Task: estimate the SCAN result for Al2FeNi (P4/mmm).
Answer: calculated band gap 0.0 eV

Task: estimate the LDA result for WMo3S4Se2Te2 (P3m1) (P3m1 order with 0% unlike pairs).
Answer: calculated band gap 0.0 eV

Q: What does HSE12s give for Cl2Sn (Pnma) (on the lattice of SnBr2)?
A: The calculated band gap is 3.6 eV.
Measurements on unstrained Cl2Sn (Pnma) find a band gap of 3.9 eV.

Q: What does HSE06+D3 give for C14H14N4O4 (P-1) (+4.5% biaxial strain in the (100) plane)?
A: The calculated band gap is 3.2 eV.

Q: What does HSE06 give for MgCd5S3Te3 (P3m1)?
A: The calculated band gap is 1.0 eV.

Q: What does HSE06 give for Pb4Mg2Se5Te (P-3m1) (+2.4% biaxial strain in the (11-20) plane)?
A: The calculated band gap is 0.7 eV.

Q: What does HISS give for MnRu2 (P-3m1) (remark: not the ground state)?
A: The calculated band gap is 0.0 eV.

Q: What does PBEsol+DMFT give for Hf4NbN4 (I4/m) (at 20 GPa)?
A: The calculated band gap is 0.0 eV.

Task: estimate the BLYP result for LaPt4CuGa2 (C2/m) (-0.75% biaxial strain in the (001) plane).
Answer: calculated band gap 0.0 eV

Q: What does HSE06+D3(BJ) give for C5H12Cl2N4OZn (P-1) (at 3 GPa)?
A: The calculated band gap is 5.6 eV.

Q: What does evGW0@r2SCAN give for ordered Hf0.5Zr0.25Ti0.25O2 (C2/m) (+1.5% biaxial strain in the (001) plane, other dimensions held)?
A: The calculated band gap is 4.7 eV.

Task: estimate the r2SCAN+rVV10 result for MgO3Sn2 (C2/m) (-1% biaxial strain in the (001) plane).
Answer: calculated band gap 1.8 eV

Task: estimate the LDA result for MoTe2 (P6_3mc) (on the lattice of ZrTe2).
Answer: calculated band gap 0.0 eV
In the lab, unstrained MoTe2 (phase not stated) shows a band gap of 1.0 eV (bulk).

Task: estimate the HSE06 result for Li2Ba2BiSb (Imma) (+2% biaxial strain in the (001) plane).
Answer: calculated band gap 0.8 eV

Q: What does r2SCAN give for Co2Cr (Cm) (at 4 GPa) (remark: doubtful)?
A: The calculated band gap is 0.0 eV.

Task: estimate the HSE12s result for Br2HfI4In2 (C2/m).
Answer: calculated band gap 2.7 eV

Task: estimate the HSE06 result for AlFe3Ti2 (P4/mmm) (+2% uniaxial strain along [001]).
Answer: calculated band gap 0.0 eV

Task: estimate the PBEsol+DMFT result for Co4Cu3Ni (R-3m) (+0.5% biaxial strain in the (10-10) plane).
Answer: calculated band gap 0.0 eV

Task: estimate the HSE06 result for CsHgN3O6 (R3) (-3% biaxial strain in the (0001) plane) (remark: doubtful: two programs disagree under PBEsol).
Answer: calculated band gap 2.7 eV

Q: What does HSE06 give for As4LaSc3Se4 (Pm) (+2.25% biaxial strain in the (010) plane, other dimensions held)?
A: The calculated band gap is 0.4 eV.

Q: What does PBEsol+D3(BJ) give for C20H14S2 (P2_1/c) (at 1 GPa)?
A: The calculated band gap is 1.1 eV.

Q: What does B3LYP give for MoS3 (Pnma)?
A: The calculated band gap is 1.9 eV.

Task: estimate the DD-PBE0 result for O2Si (Ia-3d) (+1.5% biaxial strain in the (111) plane, other dimensions held).
Answer: calculated band gap 10.5 eV
As measured, unstrained O2Si (quartz, P3121) has a band gap of 9.0 eV (approximate).

Q: What does DD-RSH-CAM give for C6N4 (P2_1/c) (+1.6% biaxial strain in the (010) plane)?
A: The calculated band gap is 4.6 eV.

Q: What does HSE06 give for GeLa4PTe2 (P2/m)?
A: The calculated band gap is 0.0 eV.

Task: estimate the HSE03 result for Pb6Se5Te (P-3m1).
Answer: calculated band gap 0.7 eV

Q: What does HSE06 give for ordered CaCd0.5Zn0.5Se2 (Amm2)?
A: The calculated band gap is 2.5 eV.

Task: estimate the HSE06 result for PbHgSe2 (I-42d) (on the lattice of CdHgSe2).
Answer: calculated band gap 1.5 eV

Task: estimate the MS-B86bl result for Ba4BiBrTe2 (I4/mmm).
Answer: calculated band gap 0.9 eV

Q: What does r2SCAN give for C8H8O2S2 (P-1)?
A: The calculated band gap is 1.4 eV.

Q: What does SCAN give for CoHf2 (I4/mcm)?
A: The calculated band gap is 0.0 eV.
When CoHf2 (E9_3, Fd-3m) is measured, the band gap is 0 eV (a metal, no gap).

Task: estimate the HSE06+D3 result for HP1-SiS2 (P21/c).
Answer: calculated band gap 4.3 eV